We ran HSE06+D3(BJ) on AsSeCl (P21/m) and found that its ΔHf is -0.37 eV atom⁻¹.
When TiNiIn (P6₃/mmc) is calculated with DFT-PBEsol (remark: without LO-TO splitting), the highest phonon wavenumber at q = 0 (without LO–TO splitting) is 289 cm-1.
When VMo₆ (R3̄m) is calculated with vdW-DF-cx, the calculated band gap is 0.00 eV.
When Sn₃Se₂ (I4/mmm) is calculated with r²SCAN+rVV10, the ΔHf is -0.14 eV atom⁻¹.
When NiCo₂Sn₂ (P3m1) is calculated with PET-OMat-S (machine-learned potential), the frequency of the lowest Γ-point optical mode (negative values denote imaginary frequencies) is 72.45 cm-1.
We ran DFT (LDA) on SnSi₃Ge₄ (P3m1) (remark: without LO-TO splitting) and found that its highest phonon wavenumber at q = 0 (without LO–TO splitting) is 462 cm-1.
We ran DFT-r2SCAN on Zr₃Pt₆Fe₂Co (C2/m) and found that its ΔHf is -0.78 eV atom⁻¹.
When Rh₃Pt (Pm3̄m) is calculated with WC, the calculated band gap is 0.00 eV.